Simulation summary

Formula, Case, Functional, Remark, Electric quadrupole coupling constant C_Q of the O-17 nucleus [MHz]
amorphous InGaZnO4, "O atom (bonded to 3 In and 1 Ga; 3.60 Å from the defect) at interstitial H (charge -1; as a hydroxyl; nearest metals Ga at 2.4 Å, Zn at 2.7 Å, In at 2.7 Å, Ga at 2.9 Å and Ga at 3.0 Å)", LAK on r²SCAN geometries, "such values missed their lab check; a learned potential made the glass; metals trap two of the electrons, and in HSE06 such forms are almost never as stable as charge +1; includes a lasting rearrangement of the glass", 2.64